Computed values

Formula & Space group & Method & Remark & Result \\
\hline
GaAlIn2NSb3 & Pmm2 & PBEsol & - & maximum phonon frequency at Γ (simulation cell) 482.6 1/cm \\
Li2RuSc3 & P4/mmm & HSE06 & doubtful & maximum phonon frequency at Γ (simulation cell) 339.4 1/cm \\
Li4Ge4As3P & R3m & r2SCAN & - & maximum phonon frequency at Γ (simulation cell) 330.0 1/cm \\
HgZnCuBS4 & I-4 & HSE06 & - & maximum phonon frequency at Γ (simulation cell) 658.5 1/cm \\
La2OTe2 & Ibam & r2SCAN & - & maximum phonon frequency at Γ (simulation cell) 387.4 1/cm \\
AlNi4Ru2Ge5 & I4/mmm & SevenNet-0 (machine-learned potential) & - & maximum phonon frequency at Γ (simulation cell) 333.8 1/cm \\
Li3Ti3Ir3Sn2Si & Imm2 & r2SCAN+D3(BJ)-ATM & - & maximum phonon frequency at Γ (simulation cell) 473.4 1/cm; E_mix (ref. LiTiIrSn and LiTiIrSi, both F-43m) 7.312 meV per atom \\
seifertite (SiO2) & - & PBEsol & - & maximum phonon frequency at Γ (simulation cell) 901.8 1/cm \\
GaScN2 & P1 & r2SCAN & - & maximum phonon frequency at Γ (simulation cell) 653.2 1/cm; E_mix (ref. GaN and ScN, both F-43m) 68.75 meV per atom \\
Mg5CaN4 & C2 & r2SCAN & - & maximum phonon frequency at Γ (simulation cell) 583.4 1/cm; E_mix (ref. Ca3N2 and Mg3N2, both R-3c) 27.37 meV per atom \\
TiPbO3 & Imma & PBEsol & - & maximum phonon frequency at Γ (simulation cell) 788.6 1/cm \\
Sn4SSe2Te & Pmm2 & PET-OMat-S (machine-learned potential) & - & maximum phonon frequency at Γ (simulation cell) 188.9 1/cm \\
Li2CsF3 & I4/mmm & r2SCAN+D3(BJ)-ATM & - & maximum phonon frequency at Γ (simulation cell) 442.9 1/cm \\
stannite CdCu2SiTe4 & I-42m & MACE-MPA-0+D3(BJ) (machine-learned potential) & - & maximum phonon frequency at Γ (simulation cell) 346.4 1/cm \\
Zn3Cd2SSe4 & Cm & HSE06 & - & maximum phonon frequency at Γ (simulation cell) 302.5 1/cm \\
Hg3CdSSeTe2 & Amm2 & r2SCAN & - & maximum phonon frequency at Γ (simulation cell) 225.1 1/cm; E_mix (ref. Hg4SSeTe2 and Cd4SSeTe2, both Amm2) -1.534 meV per atom \\